| compound | system | functional | remark | quadrupole coupling C_Q of ¹⁷O [MHz] | field-gradient asymmetry η |
|---|---|---|---|---|---|
| non-crystalline InGaZnO₄ formed by cooling at 270 kelvin per picosecond | O atom (bonded to 2 Ga; to 2 Ga and 1 Zn without the defect; 2.06 Å from the defect) at interstitial H (charge -1; as a hydroxyl; nearest metals Zn at 2.3 Å, Zn at 2.4 Å, In at 3.0 Å, Ga at 3.0 Å and In at 3.0 Å) | DFT (r2SCAN) | such values missed their lab check; a learned potential made the glass; metals trap two of the electrons, and in HSE06 such forms are almost never as stable as charge +1 | -5.47 | 0.64 |